Simulation summary

Formula; Space group; Case; Functional; Computed lowest direct band-gap energy E_dir [eV]; measured
cuprite (Cu2O); -; under 6 GPa pressure; r2SCANh; 1.799; Cu2O (cuprite, Pn-3m) at ambient pressure: band gap = 2.0 eV
tetragonal KNbO3; -; -; GW (G0W0@LDA); 3.805; -
InGaO3; P63/mmc; -; PBE0; 3.861; InGaO3 (β-Ga2O3 type, C2/m): band gap = 3.3 eV (approximate)
Sr2BiTaO6; Amm2; +4.5% shear strain between [001] and [100]; GGA-PBEsol; 1.711; -